Computed values

- CaMn2As2 in P-3m1: r²SCAN vibrational free energy F_vib at T = 50 K 30 meV/atom, vibrational free energy F_vib at T = 100 K 26 meV/atom, vibrational free energy F_vib at T = 200 K 8 meV/atom, vibrational free energy F_vib at T = 298 K -21 meV/atom, vibrational free energy F_vib at T = 600 K -155 meV/atom, vibrational free energy F_vib at T = 1000 K -392 meV/atom